monoclinic Cs2PtTe2 [C2/m]
functional: HSE06, on the structure from r²SCAN+rVV10, of the electrons alone, at long wavelengths
HSE06 refractive index: 2.448
Δn (HSE06): 0.877